DFT results

DFT (r2SCAN) gives an H atom (neighbours Zn at 1.61 Å (which has 3 O), Zn at 1.72 Å (3 O); nearest O at 2.63 and 2.67 Å) at interstitial H (charge -1; as H on metal; nearest metals Zn at 1.6 Å, Zn at 1.7 Å, Ga at 3.0 Å, In at 3.1 Å and Zn at 3.1 Å) in amorphous InGaZnO4 of low density (5.24 g/cm³) (remark: such values missed their lab check, which had only other elements; a learned potential made the glass; usually not the lowest form at this charge; includes a lasting rearrangement of the glass) a ²H quadrupole coupling constant C_Q of 0.060 MHz and an electric-field-gradient (EFG) asymmetry η of 0.55. LAK on r²SCAN geometries gives an H atom (neighbours In at 1.94 Å (which has 5 O), In at 1.96 Å (4 O); nearest O at 2.55 and 2.65 Å) at an O vacancy holding one H (charge +1; as H on metal; the missing O was bonded to 3 In; nearest metals In at 1.9 Å, In at 2.2 Å, In at 2.8 Å, In at 3.3 Å and In at 3.6 Å) in amorphous In-Ga-Zn oxide (In:Ga:Zn = 10:1:1) (remark: such values missed their lab check, which had only other elements; a learned potential made the glass) a ²H quadrupole coupling constant C_Q of 0.055 MHz and an electric-field-gradient (EFG) asymmetry η of 0.20. LAK on r²SCAN geometries gives an H atom (of a hydroxyl; nearest O at 0.986 and 1.69 Å; its O has Ga at 1.83 Å (which has 4 O), In at 2.18 Å (5 O)) at interstitial H (charge +1; as a hydroxyl; nearest metals Ga at 2.3 Å, Ga at 2.5 Å, Zn at 2.6 Å, In at 2.7 Å and Zn at 3.2 Å) in amorphous oxide with a metal composition of In:Ga:Zn = 2:2:1 (remark: such values missed their lab check, which had only other elements; a learned potential made the glass) a ²H quadrupole coupling constant C_Q of 0.222 MHz and an electric-field-gradient (EFG) asymmetry η of 0.08. DFT (r2SCAN) predicts that an H atom (neighbours Zn at 1.72 Å (which has 3 O), Zn at 1.83 Å (4 O); nearest O at 2.46 and 2.48 Å) at interstitial H (charge -1; as H on metal; nearest metals Zn at 1.7 Å, Zn at 1.8 Å, Zn at 2.5 Å, Zn at 2.6 Å and Zn at 3.0 Å) in non-crystalline In-Zn oxide of metal composition In:Zn = 1:3 (remark: such values missed their lab check, which had only other elements; a learned potential made the glass; usually not the lowest form at this charge; includes a lasting rearrangement of the glass; the sign means little, as η is near 1) has a ²H quadrupole coupling constant C_Q of -0.026 MHz and an electric-field-gradient (EFG) asymmetry η of 0.90. DFT (r2SCAN) predicts that an H atom (neighbours Ga at 1.73 Å (which has 3 O), Zn at 1.79 Å (3 O); nearest O at 2.71 and 2.75 Å) at an O vacancy holding one H (charge -1; as H on metal; the missing O was bonded to 1 In, 1 Ga and 2 Zn; nearest metals Zn at 1.9 Å, Ga at 1.9 Å, Zn at 2.4 Å, In at 3.2 Å and Ga at 3.4 Å) in amorphous oxide with a metal composition of In:Ga:Zn = 3:1:2 (remark: such values missed their lab check, which had only other elements; a learned potential made the glass; it may ionize in a larger cell; metals trap two of the electrons, and in HSE06 such forms are almost never as stable as charge +1) has a ²H quadrupole coupling constant C_Q of 0.044 MHz and an electric-field-gradient (EFG) asymmetry η of 0.58. DFT (r2SCAN) predicts that an H atom (of a hydroxyl; nearest O at 0.999 and 1.73 Å; its O has Ga at 1.91 Å (which has 4 O), Ga at 1.97 Å (5 O)) at interstitial H (charge +1; as a hydroxyl; nearest metals Ga at 2.3 Å, Ga at 2.4 Å, Ga at 2.5 Å, In at 3.1 Å and In at 3.2 Å) in non-crystalline In-Ga oxide of metal composition In:Ga = 1:5 (remark: such values missed their lab check, which had only other elements; a learned potential made the glass) has a ²H quadrupole coupling constant C_Q of 0.197 MHz and an electric-field-gradient (EFG) asymmetry η of 0.07. LAK on r²SCAN geometries gives an H atom (neighbours Zn at 1.64 Å (which has 3 O), In at 1.85 Å (5 O); nearest O at 2.36 and 2.66 Å) at an O vacancy holding one H (charge -1; as H on metal; the missing O was bonded to 2 In and 2 Zn; nearest metals Ga at 1.6 Å, In at 1.6 Å, Zn at 2.1 Å, Ga at 3.2 Å and Zn at 3.4 Å) in amorphous oxide with a metal composition of In:Ga:Zn = 3:1:1 (remark: such values missed their lab check, which had only other elements; a learned potential made the glass; it may ionize in a larger cell; metals trap two of the electrons, and in HSE06 such forms are almost never as stable as charge +1) a ²H quadrupole coupling constant C_Q of 0.092 MHz and an electric-field-gradient (EFG) asymmetry η of 0.03. HSE06 on r²SCAN geometries predicts that an H atom (of a hydroxyl; nearest O at 1.002 and 1.72 Å; its O has In at 2.10 Å (which has 4 O), In at 2.29 Å (6 O), In at 2.38 Å (6 O)) at interstitial H (charge +1; as a hydroxyl; nearest metals In at 2.5 Å, In at 2.7 Å, In at 2.8 Å, In at 2.8 Å and In at 2.9 Å) in non-crystalline In-Zn oxide of metal composition In:Zn = 5:1 (remark: such values missed their lab check, which had only other elements; a learned potential made the glass) has a ²H quadrupole coupling constant C_Q of 0.191 MHz and an electric-field-gradient (EFG) asymmetry η of 0.04. LAK on r²SCAN geometries predicts that an H atom (of a hydroxyl; nearest O at 0.990 and 1.77 Å; its O has Zn at 1.92 Å (which has 4 O), In at 2.18 Å (5 O)) at interstitial H (charge +1; as a hydroxyl; nearest metals Zn at 2.4 Å, In at 2.5 Å, Ga at 2.5 Å, Ga at 2.5 Å and Zn at 2.6 Å) in amorphous oxide with a metal composition of In:Ga:Zn = 2:1:2 (remark: such values missed their lab check, which had only other elements; a learned potential made the glass) has a ²H quadrupole coupling constant C_Q of 0.214 MHz and an electric-field-gradient (EFG) asymmetry η of 0.02. HSE06 on r²SCAN geometries gives an H atom (neighbours Ga at 1.65 Å (which has 3 O), In at 1.84 Å (5 O); nearest O at 2.53 and 2.54 Å) at an O vacancy holding one H (charge +1; as H on metal; the missing O was bonded to 1 In and 2 Ga; nearest metals Ga at 1.8 Å, In at 1.9 Å, Ga at 2.2 Å, Ga at 3.6 Å and Ga at 3.7 Å) in amorphous oxide with a metal composition of In:Ga:Zn = 1:2:1 (remark: such values missed their lab check, which had only other elements; a learned potential made the glass; includes a lasting rearrangement of the glass) a ²H quadrupole coupling constant C_Q of 0.092 MHz and an electric-field-gradient (EFG) asymmetry η of 0.27. DFT (r2SCAN) predicts that an H atom (neighbours Zn at 1.65 Å (which has 3 O), In at 2.10 Å (5 O); nearest O at 2.63 and 2.78 Å) at an O vacancy holding one H (charge +1; as H on metal; the missing O was bonded to 1 In and 2 Zn; nearest metals Zn at 1.8 Å, In at 2.0 Å, Zn at 2.8 Å, Zn at 2.9 Å and Zn at 3.0 Å) in amorphous oxide with a metal composition of In:Ga:Zn = 1:1:2 (remark: such values missed their lab check, which had only other elements; a learned potential made the glass) has a ²H quadrupole coupling constant C_Q of 0.043 MHz and an electric-field-gradient (EFG) asymmetry η of 0.64. DFT (r2SCAN) gives an H atom (neighbours Ga at 1.56 Å (which has 3 O); nearest O at 2.75 and 2.79 Å) at an O vacancy holding one H (charge +1; as H on metal; the missing O was bonded to 3 Ga; nearest metals Ga at 1.9 Å, Ga at 2.2 Å, Ga at 2.3 Å, Ga at 3.3 Å and Ga at 3.7 Å) in amorphous Ga₂O₃ (remark: such values missed their lab check, which had only other elements; a learned potential made the glass) a ²H quadrupole coupling constant C_Q of 0.081 MHz and an electric-field-gradient (EFG) asymmetry η of 0.07.